{"compound": "L10 NiFe", "space_group": "P4/mmm", "method": "EAM (force field)", "remark": "without LO-TO splitting", "highest optical phonon frequency at Γ [cm-1]": 297}
{"compound": "Al4 Ga1 P5", "space_group": "Imm2", "method": "DFT (LDA)", "remark": "without LO-TO splitting", "highest optical phonon frequency at Γ [cm-1]": 456}
{"compound": "O5 Ta1 V1", "space_group": "Pmn2_1", "system": "(010) biaxial strain, ε = +1.6%", "method": "DFT-PBE", "remark": "without LO-TO splitting", "highest optical phonon frequency at Γ [cm-1]": 931}
{"compound": "GeZr2O6", "space_group": "I4/mmm", "method": "SevenNet-0 (machine-learned potential)", "remark": "without LO-TO splitting", "highest optical phonon frequency at Γ [cm-1]": 629}
{"compound": "Cu1 Pb2 Zr1", "space_group": "P4/nmm", "method": "DFT-PBE", "remark": "without LO-TO splitting", "highest optical phonon frequency at Γ [cm-1]": 160}
{"compound": "MnFeCr4S8", "space_group": "F-43m", "method": "SevenNet-0 (machine-learned potential)", "remark": "not the ground state; without LO-TO splitting", "highest optical phonon frequency at Γ [cm-1]": 333}
{"compound": "α-GeTe", "space_group": "R3m", "method": "DFT-PBE", "remark": "without LO-TO splitting", "highest optical phonon frequency at Γ [cm-1]": 140, "experiment": "highest zone-centre phonon = 122 cm⁻¹ (rhombohedral, A1 mode, Raman)"}
{"compound": "Ir1 Ru1", "space_group": "Pm-3m", "method": "DFT (LDA)", "remark": "doubtful; without LO-TO splitting", "highest optical phonon frequency at Γ [cm-1]": 174}
{"compound": "As1 Ga5 P4", "space_group": "R3m", "method": "MACE-MPA-0+D3(BJ) (machine-learned potential)", "remark": "without LO-TO splitting", "highest optical phonon frequency at Γ [cm-1]": 372}
{"compound": "tantalum disulfide (TaS2)", "system": "nanosheet, biaxially strained in plane by +3.2%", "method": "PET-MAD-S 1.6 (machine-learned potential)", "remark": "without LO-TO splitting", "highest optical phonon frequency at Γ [cm-1]": 347}
{"compound": "Zr4In2CN", "space_group": "P-3m1", "method": "PET-OMat-S (machine-learned potential)", "remark": "without LO-TO splitting", "highest optical phonon frequency at Γ [cm-1]": 571}
{"compound": "Al1 Co2 O6 V1", "space_group": "R3", "method": "MACE-MPA-0 (machine-learned potential)", "remark": "without LO-TO splitting", "highest optical phonon frequency at Γ [cm-1]": 624}
{"compound": "Fe1 Mn1 Pt6", "space_group": "P4/mmm", "method": "PET-OMat-S (machine-learned potential)", "remark": "without LO-TO splitting", "highest optical phonon frequency at Γ [cm-1]": 199}
{"compound": "Pb3 Sr4", "space_group": "I-43d", "method": "DFT-PBE", "remark": "without LO-TO splitting", "highest optical phonon frequency at Γ [cm-1]": 106}
{"compound": "Al3 As1 P1 Sb1", "space_group": "P3m1", "method": "PET-MAD-S 1.6 (machine-learned potential)", "remark": "without LO-TO splitting", "highest optical phonon frequency at Γ [cm-1]": 416}
{"compound": "Ge1 O4 Ti1", "space_group": "Cmmm", "method": "MACE-MPA-0 (machine-learned potential)", "remark": "without LO-TO splitting", "highest optical phonon frequency at Γ [cm-1]": 773}
{"compound": "zinc-blende cadmium selenide", "space_group": "F-43m", "method": "DFT-PBEsol", "remark": "without LO-TO splitting", "highest optical phonon frequency at Γ [cm-1]": 167, "experiment": "zone-centre TO phonon = 169 cm⁻¹ (zincblende, 300 K)"}
{"compound": "Cd1 Hg1 S1 Te1", "space_group": "P3m1", "method": "SevenNet-l3i5 (machine-learned potential)", "remark": "without LO-TO splitting", "highest optical phonon frequency at Γ [cm-1]": 239}
{"compound": "Sr2ZrRuO6", "space_group": "I4/m", "method": "SevenNet-0 (machine-learned potential)", "remark": "without LO-TO splitting", "highest optical phonon frequency at Γ [cm-1]": 748}
{"compound": "MgZn2SSe2", "space_group": "P3m1", "system": "on the lattice of CdZn2SSe2", "method": "DFT-PBEsol", "remark": "without LO-TO splitting", "highest optical phonon frequency at Γ [cm-1]": 328}
{"compound": "Al2 Ni1 Ru1", "space_group": "P4/mmm", "method": "RPBE", "remark": "without LO-TO splitting", "highest optical phonon frequency at Γ [cm-1]": 367}
{"compound": "YAl2InN4", "space_group": "P2/m", "method": "DFT-PBEsol", "remark": "without LO-TO splitting", "highest optical phonon frequency at Γ [cm-1]": 642}
{"compound": "MoWS4", "space_group": "P-6m2", "method": "optB88-vdW", "remark": "without LO-TO splitting", "highest optical phonon frequency at Γ [cm-1]": 451}
{"compound": "Ga1 In1 N2", "space_group": "P3m1", "system": "+1.5% (0001) biaxial strain, out-of-plane dimension fixed", "method": "DFT (r2SCAN)", "remark": "without LO-TO splitting", "highest optical phonon frequency at Γ [cm-1]": 638}
{"compound": "Ca2TiRuO6", "space_group": "I4/m", "method": "MACE-MPA-0 (machine-learned potential)", "remark": "without LO-TO splitting", "highest optical phonon frequency at Γ [cm-1]": 760}
{"compound": "Be2 Ge1", "space_group": "Fm-3m", "method": "MACE-MPA-0 (machine-learned potential)", "remark": "without LO-TO splitting", "highest optical phonon frequency at Γ [cm-1]": 405}
{"compound": "In2PAs", "space_group": "P-4m2", "method": "DFT-PBE", "remark": "without LO-TO splitting", "highest optical phonon frequency at Γ [cm-1]": 277}
{"compound": "Al3 As1 P2", "space_group": "Imm2", "method": "GFN1-xTB (tight binding)", "remark": "without LO-TO splitting", "highest optical phonon frequency at Γ [cm-1]": 402}
{"compound": "NiAs-type manganese selenide", "method": "DFT (LDA)", "remark": "without LO-TO splitting", "highest optical phonon frequency at Γ [cm-1]": 198}
{"compound": "Cd2 Se1 Te1", "space_group": "R3m", "system": "(0001) biaxial strain, ε = +1%", "method": "r2SCAN+rVV10", "remark": "without LO-TO splitting", "highest optical phonon frequency at Γ [cm-1]": 176}
{"compound": "Al1 Mo1 Ni1 W1", "space_group": "F-43m", "method": "SevenNet-l3i5 (machine-learned potential)", "remark": "without LO-TO splitting", "highest optical phonon frequency at Γ [cm-1]": 252}
{"compound": "As2 Ca1 Cd2", "space_group": "P-3m1", "system": "(0001) biaxial strain, ε = -1%", "method": "SevenNet-0 (machine-learned potential)", "remark": "without LO-TO splitting", "highest optical phonon frequency at Γ [cm-1]": 162}